Calculated properties

| Formula | System | Method | Remark | Ns↑ − Ns↓ in the atom's PAW sphere [electrons] | p-electron spin moment of the atom within its PAW sphere [electrons] | d spin density integrated over the atom's PAW sphere [electrons] |
|---|---|---|---|---|---|---|
| amorphous InGaZnO4 generated with a cooling rate of 3 K/ps | In atom (neighbours O at 2.05, 2.16, 2.19 and 2.37 Å; nearest metal Zn at 2.95 Å; 2.04 Å from the defect) at an O vacancy holding one H (charge 0; as H on metal; the missing O was bonded to 1 In, 1 Ga and 1 Zn; nearest metals Ga at 2.0 Å, In at 2.0 Å, Zn at 2.1 Å, Zn at 2.8 Å and Ga at 3.0 Å) | r²SCAN | a learned potential made the glass; it may ionize in a larger cell; this form is never the stable one in HSE06 | 0.049 | 0.026 | 0.005 |